Computed values

- O-vacancy defect near the Al2O3–In0.5Ga0.5As(001) (cation-terminated) interface, 3.3 Å into the amorphous Al2O3 from interface 2, the lower cation-terminated (001) face of In0.5Ga0.5As against Al2O3, at a site bonded to 3 Al: HISS (remark: one site in one model; shallow levels aren't counted; a nearby site is lower; a lower state of another sort isn't counted; a lower structure may be missing) stable charge state across the In0.5Ga0.5As band gap 2 e